When a (010)-oriented surface of tau4-Al3FeSi2 (Pbcn) (treated as non-magnetic) is calculated with PBEsol, the γ_surf is 1.7 J m⁻².
We ran r²SCAN+DMFT at 600 K, paramagnetic on AlCrF6 (Fm-3m) and found that its maximum instantaneous local moment along a single axis (DMFT) is 3.01 μB and its max. long-lived local moment mz (DMFT, PM phase) is 2.93 μB.
We ran AFQMC on cohesion (against r²SCAN+rVV10) on CaYBiSe4 (P2/m) and found that its cohesive energy correction ΔE_coh from AFQMC is -0.14 eV atom⁻¹.
When a (110)-oriented surface of Na4O4Si (P-1) is calculated with r2SCAN, the γ_surf is 0.6 J m⁻².